Calculated properties

Formula	Space group	Case	Theory	Lattice parameter a [angstrom]	c-axis lattice parameter [angstrom]	Average bond length at the dopant site (4 nearest neighbors) [angstrom]	Volumetric strain based on volume per atom [%]
GaAlSb2	R3m	Cd substituting for Ga, 1 in 7	GGA-PBE	4.406	21.73	2.806	1.024
Ge1 Si5	I4̄m2	aluminum substitutional on silicon (AlSi) (site 2 of 3), substitution level 1/25	GGA-PBEsol	3.887	16.39	2.433	0.894